Calculated properties

At the r2SCAN+rVV10 level, CO adsorbed on the hydroxylated (1-102) surface of α-Al2O3 carrying 4.1 terminal and 4.1 bridging OH per nm² (molecular adsorbate, areal density 0.82 nm⁻²) shows a shortest C-Al bond length between adsorbate and surface of 2.18 Å and a largest change in C–O bond distance upon adsorption of -0.003 Å. According to rev-vdW-DF2, the surface step SiH2I2* → SiHI2* + H* on the Ni termination of δ-Ni2Si(100) (cell axes b < a < c) covered beforehand with 5.7 CO per nm² (supercell area of 1.05 nm²) (remark: this method missed its lab check on clean surfaces' barriers; the layer rearranges into a higher form than its reference, and a lower one may exist; it may split as it lands; no saddle was found on the path) has a ΔE_max of the proposed path vs. adsorbed reactant of 0.00 eV. At the optB88-vdW//rev-vdW-DF2 level, the reaction 2 HfSi(s) + SiH2I2(g) → 3/2 HfSi2(s) + 1/2 HfI4(g) + H2(g) (remark: this method missed its lab check, putting depositions too far uphill) shows a reaction energy (electronic) of -0.67 eV, a free energy change of the reaction at 200 °C, 1 bar of each gas of -0.91 eV, a free energy change of the reaction at 300 °C, 1 bar of each gas of -0.95 eV and a free energy change of the reaction at 400 °C, 1 bar of each gas of -1.00 eV. At the PW6B95-D3(BJ)//ωB97X-D3(BJ) level, the gas-phase protolysis Hf(N(CH3)2)4 + N2H4 → Hf(N(CH3)2)3(NH2NH) + HN(CH3)2 (remark: the same calculation in ωB97M-V missed its lab check on transition metals' reaction enthalpies) shows a ΔH_r(T = 298 K) of -27.1 kJ/mol. According to HSE06 (partly with r2SCAN force constants) + T-matrix and Boltzmann transport, the point defect Sn_C in 3C-SiC (defect conc. 1E20/cm3, q = +3, 3 unpaired e⁻, excl. free-carrier scattering) (remark: the same calculation in r2SCAN missed its lab check on dopants that give free carriers; the defect's scattering is probably a little low; leaves out scattering by the defect's spin or reorientation; may not be converged in the phonon mesh; from a small supercell, whose images affect the defect strongly) has a thermal conductivity (lattice part, 200 K) of 216 W m⁻¹ K⁻¹, a thermal conductivity (lattice part, 400 K) of 150 W m⁻¹ K⁻¹ and a thermal conductivity (lattice part, 600 K) of 115 W m⁻¹ K⁻¹. According to optB88-vdW//rev-vdW-DF2, the reaction Ir(hfac)(CO)2(g) + 15/2 N2O(g) → Ir(s) + 5/2 CF2O(g) + 9/2 CO2(g) + 15/2 N2(g) + HF(g) (hfac: hexafluoroacetylacetonate) (remark: this method missed its lab check, putting depositions too far uphill) has a reaction energy (electronic) of -19.09 eV, a free energy change of the reaction at 200 °C, 1 bar of each gas of -24.60 eV, a free energy change of the reaction at 300 °C, 1 bar of each gas of -25.64 eV and a free energy change of the reaction at 400 °C, 1 bar of each gas of -26.70 eV. At the optB86b-vdW on r2SCAN geometries level, platinum impurity atoms dissolved in vanadium nitride V2N (P-31m) (chemical potentials bounded by the elemental phases or spontaneous vacancy formation, competing compounds not considered) (remark: not checked against measurements) shows an activation energy for interstitial diffusion at equilibrium under V-rich conditions, referenced to the most stable site of 3.96 eV and an activation energy for interstitial diffusion at equilibrium under N-rich conditions, referenced to the most stable site of 5.60 eV. At the rev-vdW-DF2 level, N2H4 on the dmpd-covered Ru(0001) surface (1.3 dmpd nm⁻²) (1.59 nm² cell, dmpd: 2,4-dimethylpentadienyl) shows a minimum adsorbate–surface N–Ru distance of 2.20 Å, a N–H bond length in the adsorbate of 1.03 Å and an intra-adsorbate N–N bond length of 1.47 Å. According to RPBE on r2SCAN geometries, the point defect Y_Si in palladium silicide Pd2Si (P-62m) (most favorable crystallographically distinct site, rich conditions limited only by the pure elements or spontaneous vacancies, no other intermetallics or compounds included) (remark: not checked against measurements) has an Y impurity formation energy in the Pd-rich limit, referenced to bulk Y of -1.93 eV and an Y impurity formation energy in the Si-rich limit, referenced to bulk Y of 0.05 eV. At the r2SCAN+rVV10 level, atomic N adsorbed on GaN(0001), with three Cl for every four top Ga atoms (coverage of 0.95 nm⁻²) (remark: the slab has an unscreened polarization field; at best metastable, as a reacted form is lower in r2SCAN+rVV10; a bond of the surface opens) shows a total Bader charge summed over the adsorbate atoms, net of nuclear charge of -0.73 e, a shift in the local vacuum level above the surface upon adsorption of -0.02 eV and an adsorbate spin magnetic moment from Hirshfeld partitioning (absolute value) of 0.56 μ_B. At the harmonic transition-state theory on optB88-vdW//rev-vdW-DF2 level, the reaction SiCl2I2* → SiClI2* + Cl* on Si-terminated ZrSi2(021) (axes c < a < b) (remark: the same calculation in rev-vdW-DF2 missed its lab check on barriers; the path may rise further; only an estimate, as no saddle converged) shows a log10 of the forward rate constant in s⁻¹ at 200 °C of 10.9, a log10 of the forward rate constant in s⁻¹ at 300 °C of 11.0, a log10 of the forward rate constant in s⁻¹ at 400 °C of 11.2, a base-10 logarithm of the per-site reverse rate constant in s⁻¹ at 300 °C and unit coverages of -1.7 and a log10 γ at 300 °C, γ = reaction probability per gas-surface collision of 0.0. At the PBEsol on r2SCAN+rVV10 geometries level, a shorted capacitor of tetragonal (P4mm) PbZr0.5Ti0.5O3 (001) between V(001) electrodes (16 cation planes thick, ending in (Zr,Ti)O2 below and PbO above, ordered alloy, bcc V strained to fit the film, single domain, at the top electrode) (remark: the same calculation in r2SCAN+rVV10 missed its lab check; the electrode is strained by up to 5.3%; a band edge is near the Fermi level in r2SCAN+rVV10, so carriers may spill into the film; an interface reacted; carriers spilled into the film in r2SCAN+rVV10, so barriers and fields reflect a pinned band edge, not the interface; includes any change in the interface's bonding) shows a Φ_n(P away from electrode) − Φ_n(P toward electrode) of 0.53 eV.